formula & case & method & H$_{2}$O adsorption energy (ΔE$_{ads}$) at a cationic metal or metalloid center [eV] & NH$_{3}$ adsorption energy (ΔE$_{ads}$) at a cationic metal or metalloid center [eV] & relative energy of adsorption ΔE$_{ad}$(H$_{2}$O) − ΔE$_{ad}$(NH$_{3}$) at a surface metal or metalloid ion [eV] \\
\hline
anatase (titanium dioxide) & (101) face, on: cation, u: Ti 5 & r2SCAN+U with 5 eV on Ti & -0.98 & -1.18 & 0.20 \\